Calculated properties

Crystal & Space group & System & Method & Remark & Result \\
\hline
rhombohedral intermetallic RhCo & R$\bar{3}$m & - & PET-OMat-S (machine-learned potential) & - & volume 12.7 Å³/atom \\
TlGeF3 & P21/m & sheet, 2 layers & LDA & - & ionization potential 6.12 eV \\
monoclinic ScAl$_5$N$_6$ (scandium aluminum nitride) & C2/m & (010) facet, 13.2 Å film & LAK & doubtful: it includes the strain energy of another functional's geometry & surface energy 3.62 J/m2 \\
CsKNa2 & P4/mmm & - & PBEsol & - & density 1.535 g/cm³; mean distance to the nearest neighbour 4.148 Å; lattice constant a 4.878 Å; lattice constant c 9.907 Å; mean distance from K to its 8 nearest neighbours 4.039 Å; mean distance from Na to its 8 nearest neighbours 4.223 Å \\